Crystal	System	Theory	Remark	Result
indium gallium oxide (amorphous, 1 In per 5 Ga)	Ga atom (bonded to 4 O; 3.14 Å from the defect) at an O vacancy with one H 4.1 Å away (charge +1; as H on metal; the missing O was bonded to 3 Ga; the metals nearest to the vacant site are Ga at 2.2 Å, Ga at 2.6 Å, Ga at 2.9 Å, Ga at 3.1 Å and Ga at 3.1 Å)	r2SCAN meta-GGA	such values missed their lab check; a learned potential made the glass	quadrupole coupling C_Q of ⁷¹Ga 19.0 MHz; field-gradient asymmetry η 0.35
a-Ga2O3	Ga atom (bonded to 5 O; to 4 O without the defect; 3.41 Å from the defect) at an O vacancy (charge +2; the missing O was bonded to 3 Ga; nearest metals Ga at 1.8 Å, Ga at 2.1 Å, Ga at 2.4 Å, Ga at 2.8 Å and Ga at 3.3 Å)	LAK on r²SCAN geometries	such values missed their lab check; a learned potential made the glass; the structure isn't a minimum in HSE06; includes a lasting rearrangement of the glass	quadrupole coupling C_Q of ⁷¹Ga -18.4 MHz
gallium zinc oxide (amorphous, 2 Ga per 1 Zn)	Ga atom (bonded to 3 O; to 4 O without the defect; 1.51 Å from the defect) at an O vacancy (charge 0; the missing O was bonded to 2 Ga and 1 Zn; nearest metals Ga at 1.5 Å, Ga at 1.6 Å, Zn at 1.6 Å, Zn at 3.7 Å and Ga at 3.8 Å)	HSE06 on r²SCAN geometries	such values missed their lab check; a learned potential made the glass; the sign means little, as η is near 1	quadrupole coupling C_Q of ⁷¹Ga 5.4 MHz
amorphous In-Ga-Zn oxide (In:Ga:Zn = 2:3:1)	Ga atom (with a share of the trapped electrons; neighbours O at 1.87, 1.87 and 1.88 Å; nearest metal In at 2.66 Å; 1.64 Å from the defect) at an O vacancy (charge 0; the missing O was bonded to 2 In and 2 Ga; nearest metals Ga at 1.6 Å, In at 1.8 Å, In at 2.5 Å, Ga at 2.8 Å and Zn at 2.9 Å)	r2SCAN meta-GGA	such values missed their lab check; a learned potential made the glass; the sign means little, as η is near 1	quadrupole coupling C_Q of ⁷¹Ga -16.3 MHz; field-gradient asymmetry η 0.92
a-In–Ga–Zn–O with cation ratio In:Ga:Zn = 4:1:1	Ga atom (bonded to 4 O; 3.91 Å from the defect) at interstitial H (charge -1; as H on metal; nearest metals Zn at 1.6 Å, In at 2.4 Å, Ga at 2.9 Å, In at 3.0 Å and In at 3.0 Å)	HSE06 on r²SCAN geometries	such values missed their lab check; a learned potential made the glass; usually not the lowest form at this charge	quadrupole coupling C_Q of ⁷¹Ga -17.2 MHz
indium gallium oxide (amorphous, 1 In per 2 Ga)	Ga atom (bonded to 4 O at 1.81 to 1.90 Å) (the lower in coupling of 2 such), defect-free quenched configuration #6	LAK on r²SCAN geometries	such values missed their lab check; a learned potential made the glass	quadrupole coupling C_Q of ⁷¹Ga -16.5 MHz
a-In–Ga–Zn–O with cation ratio In:Ga:Zn = 1:4:1	Ga atom (bonded to 4 O; 3.43 Å from the defect) at interstitial H (charge -1; as a hydroxyl; nearest metals Ga at 2.3 Å, Zn at 2.6 Å, Ga at 2.6 Å, In at 2.8 Å and Zn at 2.9 Å)	r2SCAN meta-GGA	such values missed their lab check; a learned potential made the glass; metals trap two of the electrons, and in HSE06 such forms are almost never as stable as charge +1; includes a lasting rearrangement of the glass	quadrupole coupling C_Q of ⁷¹Ga -13.0 MHz; field-gradient asymmetry η 0.80
gallium zinc oxide (amorphous, 5 Ga per 1 Zn)	Ga atom (bonded to 5 O at 1.85 to 1.99 Å), defect-free quenched configuration #7	LAK on r²SCAN geometries	such values missed their lab check; a learned potential made the glass	quadrupole coupling C_Q of ⁷¹Ga 10.1 MHz
amorphous In-Ga-Zn oxide (In:Ga:Zn = 1:2:1)	Ga atom (bonded to 5 O at 1.84 to 2.14 Å), defect-free, quenched sample 7	LAK on r²SCAN geometries	such values missed their lab check; a learned potential made the glass	quadrupole coupling C_Q of ⁷¹Ga 14.9 MHz
InGaZnO4 (amorphous, quench rate = 3 K/ps)	Ga atom (bonded to 4 O; 3.69 Å from the defect) at an O vacancy holding one H (charge -1; as H on metal; the missing O was bonded to 1 In, 1 Ga and 1 Zn; nearest metals Zn at 1.7 Å, In at 2.0 Å, Ga at 2.6 Å, Ga at 3.4 Å and Ga at 3.6 Å)	r2SCAN meta-GGA	such values missed their lab check; a learned potential made the glass; metals trap two of the electrons, and in HSE06 such forms are almost never as stable as charge +1	quadrupole coupling C_Q of ⁷¹Ga 14.4 MHz; field-gradient asymmetry η 0.71
amorphous In-Ga-Zn oxide (In:Ga:Zn = 2:1:2)	Ga atom (bonded to 5 O; 3.85 Å from the defect) at an O vacancy holding one H (charge +1; as H on metal; the missing O was bonded to 1 Ga and 3 Zn; nearest metals Zn at 2.0 Å, Zn at 2.2 Å, Ga at 2.3 Å, Zn at 2.7 Å and Zn at 3.3 Å)	r2SCAN meta-GGA	such values missed their lab check; a learned potential made the glass	quadrupole coupling C_Q of ⁷¹Ga -13.6 MHz; field-gradient asymmetry η 0.56
a-In–Ga–Zn–O with cation ratio In:Ga:Zn = 1:3:6	Ga atom (bonded to 4 O; 3.25 Å from the defect) at an O vacancy holding one H (charge +1; as H on metal; the missing O was bonded to 1 Ga and 3 Zn; nearest metals Ga at 1.8 Å, Zn at 2.0 Å, Zn at 2.3 Å, Zn at 2.8 Å and Ga at 3.4 Å)	LAK on r²SCAN geometries	such values missed their lab check; a learned potential made the glass	quadrupole coupling C_Q of ⁷¹Ga 18.2 MHz
a-In–Ga–Zn–O with cation ratio In:Ga:Zn = 2:1:3	Ga atom (bonded to 5 O; 3.45 Å from the defect) at an O vacancy with one H 3.7 Å away (charge +1; as H on metal; the missing O was bonded to 3 In and 2 Zn; the metals nearest to the vacant site are Zn at 2.2 Å, In at 2.2 Å, In at 2.3 Å, In at 2.5 Å and Zn at 2.5 Å)	r2SCAN meta-GGA	such values missed their lab check; a learned potential made the glass	quadrupole coupling C_Q of ⁷¹Ga -20.2 MHz; field-gradient asymmetry η 0.68
a-In–Ga–Zn–O with cation ratio In:Ga:Zn = 3:2:1	Ga atom (bonded to 4 O; 3.05 Å from the defect) at an O vacancy (charge 0; the missing O was bonded to 2 In and 1 Ga; nearest metals In at 1.7 Å, In at 1.9 Å, Ga at 2.6 Å, Ga at 3.1 Å and Ga at 3.4 Å)	LAK on r²SCAN geometries	such values missed their lab check; a learned potential made the glass	quadrupole coupling C_Q of ⁷¹Ga -20.5 MHz
amorphous In-Ga oxide (In:Ga = 1:1)	Ga atom (bonded to 4 O; 3.75 Å from the defect) at an O vacancy (charge +2; the missing O was bonded to 2 In and 1 Ga; nearest metals In at 2.3 Å, In at 2.4 Å, Ga at 3.3 Å, In at 3.4 Å and In at 3.6 Å)	r2SCAN meta-GGA	such values missed their lab check; a learned potential made the glass	quadrupole coupling C_Q of ⁷¹Ga -14.2 MHz; field-gradient asymmetry η 0.72
amorphous Ga-Zn oxide (Ga:Zn = 1:1)	Ga atom (bonded to 4 O at 1.80 to 1.95 Å), defect-free, quenched sample 8	LAK on r²SCAN geometries	such values missed their lab check; a learned potential made the glass	quadrupole coupling C_Q of ⁷¹Ga -20.8 MHz
amorphous In-Ga oxide (In:Ga = 2:1)	Ga atom (bonded to 5 O; to 4 O without the defect; 2.42 Å from the defect) at interstitial H (charge -1; as a hydroxyl; nearest metals In at 2.4 Å, Ga at 2.4 Å, In at 2.6 Å, In at 2.6 Å and In at 3.1 Å)	r2SCAN meta-GGA	such values missed their lab check; a learned potential made the glass; metals trap two of the electrons, and in HSE06 such forms are almost never as stable as charge +1; includes a lasting rearrangement of the glass	quadrupole coupling C_Q of ⁷¹Ga 18.4 MHz; field-gradient asymmetry η 0.27
amorphous Ga-Zn oxide (Ga:Zn = 1:2)	Ga atom (bonded to 4 O; 3.80 Å from the defect) (the lower in coupling of 2 such) at an O vacancy with one H 3.9 Å away (charge -1; as H on metal; the missing O was bonded to 4 Zn; the metals nearest to the vacant site are Zn at 1.6 Å, Zn at 1.8 Å, Zn at 1.9 Å, Zn at 2.1 Å and Zn at 2.9 Å)	r2SCAN meta-GGA	such values missed their lab check; a learned potential made the glass; it may ionize in a larger cell; metals trap two of the electrons, and in HSE06 such forms are almost never as stable as charge +1	quadrupole coupling C_Q of ⁷¹Ga -11.2 MHz; field-gradient asymmetry η 0.08